Simulation summary

1. Si$_{2}$GeO$_{6}$ (space group C2, no. 5), [100] axis strained uniaxially by +1.5%: GLLB-SC (remark: doubtful) orientationally averaged effective hole mass (harmonic average) 3.731 m_e
2. ZrSi$_{2}$O$_{6}$ (space group C222, no. 21): DFT (LDA) (remark: doubtful) orientationally averaged effective hole mass (harmonic average) 1.824 m_e
3. polar orthorhombic ZrO$_{2}$, (100)-plane biaxial strain: +2%: DFT (PBEsol) orientationally averaged effective hole mass (harmonic average) 1.808 m_e, energy relative to the unstrained structure 11.46 meV/atom, direction-averaged in-plane stress σ$_{ip}$ (positive for tension) 8.117 GPa
4. LuTa3O9 (space group P21/m), -2.25% biaxial strain in the (100) plane, other dimensions held: DFT (r2SCAN) (remark: doubtful) orientationally averaged effective hole mass (harmonic average) 1.845 m_e
5. SiP$_{2}$O$_{7}$ (space group P6$_{3}$/m, no. 176): DFT (r2SCAN) orientationally averaged effective hole mass (harmonic average) 1.868 m_e
6. LuScSi$_{2}$Se$_{7}$ (space group C2, no. 5), under 8 GPa: DFT (PBEsol) orientationally averaged effective hole mass (harmonic average) 0.295 m_e
7. Cs2Pb2Cl5Br (space group Cmmm): DFT (PBEsol) orientationally averaged effective hole mass (harmonic average) 0.197 m_e
8. Zn5S4Se (space group I-4m2): PBEsol+D3(BJ) orientationally averaged effective hole mass (harmonic average) 0.381 m_e